Si₂Ge≡Ge• centre near the SiO2/relaxed Si0.25Ge0.75(001) interface, 0.9 Å into the Si0.25Ge0.75 from interface 1, total charge -1, reaction: Ge-H + H in a bond of the channel → bare Ge + H2 / DFT (r2SCAN) (remark: one path at one site in one model; the bonds that change differ from those named; the same calculation in HSE06 missed its lab check) / energy of the initial state relative to the neutral dangling bond alone, H2 in the gas and an electron at the conduction edge of Si0.25Ge0.75: -0.08 eV / energy of the transition state relative to the neutral dangling bond alone, H2 in the gas and an electron at the conduction edge of Si0.25Ge0.75: 0.32 eV / energy of the final state relative to the neutral dangling bond alone, H2 in the gas and an electron at the conduction edge of Si0.25Ge0.75: -0.48 eV